Calculated properties

formula; system; method; remark; energy of the initial state relative to the neutral site alone and H2 in the gas [eV]; energy of the transition state relative to the neutral site alone and H2 in the gas [eV]; energy of the final state relative to the neutral site alone and H2 in the gas [eV]
regular Zr–O bond near the interface of orthorhombic-phase Hf0.5Zr0.5O2(100) on amorphous SiO2; 0.6 Å into the orthorhombic Hf0.5Zr0.5O2 from interface 1, total charge 0, reaction: Zr-O + H2 → Zr-H + H-O; DFT (r2SCAN); "one path at one site in one model; not checked against measurements"; 0.11; 1.73; 0.92